First-principles data

Calculations on Au2LaSi4Y2Zn2 (space group No. 71) with r2SCAN yield a reflectance (450 nm) of 48 %, a reflectance (550 nm) of 48 %, a reflectance (633 nm) of 48 % and a reflectance (650 nm) of 48 %.